First-principles data

## a-InGaZnO4 at a low density of 5.24 g/cm³, O atom (bonded to 2 In and 1 Zn; 3.51 Å from the defect) at an O vacancy (charge 0; the missing O was bonded to 1 In, 1 Ga and 1 Zn; nearest metals In at 1.4 Å, Ga at 1.4 Å, Zn at 2.6 Å, Zn at 3.4 Å and Zn at 3.5 Å)
r2SCAN meta-GGA results
remark: such values missed their lab check; a learned potential made the glass
C_Q(¹⁷O): 4.50 MHz
quadrupolar asymmetry: 0.26